Calculated properties

Pt (Fm$\bar{3}$m), under (111)[1$\bar{1}$0] shear, all other stress components relaxed / DFT-r2SCAN (remark: a lower, probably false magnetic state was set aside) / bond length d of the most stretched Pt–Pt pair at a shear strain of 5.2%: 2.877 angstrom / bond length d of the most stretched Pt–Pt pair at a shear strain of 7%: 2.914 angstrom